DFT results

Task: estimate the r²SCAN+rVV10 on rescaled rev-vdW-DF2 geometries result for Co in place of one Ru atom in the top plane of the Ru(10-10) surface (remark: the same calculation in rev-vdW-DF2 missed its lab check on pure metals; its moment differs between functionals, so its structure may too; reference state: its moment differs between functionals, so its structure may too; reference state: a lower magnetic state may have been missed).
Answer: segregation energy (from the like site 4.6 Å deep, negative if this site is favored) -0.76 eV

Task: estimate the PBEsol on r²SCAN geometries result for Li substituting for Nb at the (112) coherent twin boundary in columbium [Im$\bar{3}$m, No. 229] (after in-plane rigid-body translation from the ideal configuration) (remark: not checked against measurements; the reference site may not be converged).
Answer: segregation energy (on the site nearest the fault plane, negative if bound) -0.136 eV

Q: What does PBEsol on r²SCAN geometries give for Ru substituting for W at the unstable stacking fault for 1/2[11$\bar{1}$] slip on (112) in wolfram [Im$\bar{3}$m, No. 229] (remark: not checked against measurements)?
A: The segregation energy (on the site nearest the fault plane, negative if bound) is -0.939 eV.

Q: What does RPBE on rescaled rev-vdW-DF2 geometries give for Ga_Ni in NiAl(100) (Al-terminated, site depth 1.4 Å) (remark: the same calculation in rev-vdW-DF2 missed its lab check on pure metals; run without spin, though it may be magnetic; metastable, as the impurity lies over 1 eV lower away from the site; reference state: run without spin, though it may be magnetic)?
A: The segregation energy (from the like site 4.3 Å deep, negative if this site is favored) is -0.16 eV.

Task: estimate the r²SCAN+rVV10 on rescaled rev-vdW-DF2 geometries result for one Pd atom filling a single Si vacancy 0.6 Å beneath the Co/Si-terminated (100) facet of CoSi (remark: the same calculation in rev-vdW-DF2 missed its lab check on pure metals; the slab may have a lower magnetic state).
Answer: segregation energy (from the like site 4.4 Å deep, negative if this site is favored) -0.56 eV

Q: What does DFT (r2SCAN) give for Zn replacing Ti at the I$_{2}$ fault, (0001) plane, in titanium [P6$_{3}$/mmc, No. 194] (remark: not checked against measurements; this method probably overstates the magnetism)?
A: The segregation energy (on the site nearest the fault plane, negative if bound) is -0.203 eV.

Q: What does r²SCAN+rVV10 on rescaled rev-vdW-DF2 geometries give for a single Hf_Sc defect 2.6 Å beneath the Sc-terminated ScSi(010) surface (cell axes ordered c < a < b) (remark: the same calculation in rev-vdW-DF2 missed its lab check on pure metals; reference state: run without spin, though it may be magnetic)?
A: The segregation energy (from the like site 4.8 Å deep, negative if this site is favored) is 0.02 eV.

Q: What does PBEsol on r²SCAN geometries give for Bi on Os's site at the I2 stacking fault on (0001) in Os [P63/mmc] (remark: not checked against measurements; the reference site may not be converged)?
A: The segregation energy (on the site nearest the fault plane, negative if bound) is -1.248 eV.

Q: What does r²SCAN (VASP) give for Sb on Ga's site at the coherent twin boundary on (111) in GaP [F-43m] (a rotation twin, charge 0) (remark: not checked against measurements)?
A: The segregation energy (on the site nearest the fault plane, negative if bound) is -0.067 eV, the segregation energy (on the lowest site near the fault, negative if bound) is -0.207 eV and the change in the fault energy per 1% of sites (of the Ga sites, estimated for a dilute random solution) is -2.5 mJ/m².

Q: What does r²SCAN (VASP) give for Al on Cd's site at the I2 stacking fault on (0001) in CdSe [P63mc] (charge +1) (remark: not checked against measurements; uncertain by about 0.01 eV from the potential step across the fault)?
A: The segregation energy (on the site nearest the fault plane, negative if bound, from the side of the polar fault on which the guest's energy is lower) is 0.023 eV and the segregation energy (on the lowest site near the fault, negative if bound, from the side of the polar fault on which the guest's energy is lower) is -0.004 eV.

Task: estimate the RPBE on rescaled rev-vdW-DF2 geometries result for a single Nb_Si defect 2.7 Å beneath the Si-terminated IrSi(011) surface (lattice constants ordered b < a < c) (remark: the same calculation in rev-vdW-DF2 missed its lab check on pure metals; a whole plane shifted sideways, so it may depend on the slab's size; reference state: a whole plane shifted sideways, so it may depend on the slab's size).
Answer: segregation energy (from the like site 4.5 Å deep, negative if this site is favored) -0.36 eV

Q: What does HSE06 on r²SCAN geometries (VASP) give for O substituting for Sb at an intrinsic stacking fault (ISF) on (111) in indium monoantimonide [F$\bar{4}$3m, No. 216] (charge state +1) (remark: not checked against measurements; the reference site may not be converged; uncertain by about 0.005 eV from the potential step across the fault)?
A: The segregation energy (on the site nearest the fault plane, negative if bound, from the side of the polar fault on which the guest's energy is lower) is -0.065 eV.

Q: What does r²SCAN (VASP) give for Zr on B's site at the coherent twin boundary on (111) in BAs [F-43m] (a rotation twin, charge +1) (remark: not checked against measurements; uncertain by about 0.005 eV from the potential step across the fault)?
A: The segregation energy (on the site nearest the fault plane, negative if bound, from the side of the polar fault on which the guest's energy is lower) is 0.195 eV and the segregation energy (on the lowest site near the fault, negative if bound, from the side of the polar fault on which the guest's energy is lower) is -0.095 eV.

Task: estimate the DFT (r2SCAN) result for V replacing Hf at the I$_{2}$ fault, (0001) plane, in hafnium metal [P6$_{3}$/mmc, No. 194] (remark: not checked against measurements).
Answer: segregation energy (on the site nearest the fault plane, negative if bound) -0.077 eV and segregation energy (on the lowest site near the fault, negative if bound) -0.098 eV

Q: What does RPBE on r²SCAN geometries give for Nb substituting for Ag at an intrinsic stacking fault (ISF) on (111) in metallic silver [Fm$\bar{3}$m, No. 225] (remark: not checked against measurements)?
A: The segregation energy (on the site nearest the fault plane, negative if bound) is 0.041 eV and the segregation energy (on the lowest site near the fault, negative if bound) is 0.004 eV.

Task: estimate the HSE06 on r²SCAN geometries (VASP) result for Sb substituting for Al at an intrinsic stacking fault (ISF) on (111) in aluminium nitride [F$\bar{4}$3m, No. 216] (charge state 0) (remark: not checked against measurements).
Answer: segregation energy (on the site nearest the fault plane, negative if bound) 0.449 eV and segregation energy (on the lowest site near the fault, negative if bound) 0.014 eV

Task: estimate the HSE06 on r²SCAN geometries (VASP) result for C substituting for P at the (111) coherent twin boundary in boron monophosphide [F$\bar{4}$3m, No. 216] (twinned by rotation, not reflection, net charge -1) (remark: not checked against measurements; uncertain by about 0.005 eV from the potential step across the fault).
Answer: segregation energy (on the site nearest the fault plane, negative if bound, from the side of the polar fault on which the guest's energy is lower) 0.072 eV and segregation energy (on the lowest site near the fault, negative if bound, from the side of the polar fault on which the guest's energy is lower) 0.006 eV

Task: estimate the RPBE on rescaled rev-vdW-DF2 geometries result for Rh in place of one Ni atom in the top plane of the Ni-terminated δ-Ni2Si(100) surface (axes b < a < c) (remark: the same calculation in rev-vdW-DF2 missed its lab check on pure metals; run without spin, though it may be magnetic).
Answer: segregation energy (from the like site 4.4 Å deep, negative if this site is favored) 0.10 eV

Q: What does RPBE on rescaled r²SCAN geometries (VASP) give for S on Au's site at the intrinsic stacking fault on (111) in Au [Fm-3m] (remark: not checked against measurements; a lower structure may be missing)?
A: The segregation energy (on the site nearest the fault plane, negative if bound) is -0.112 eV.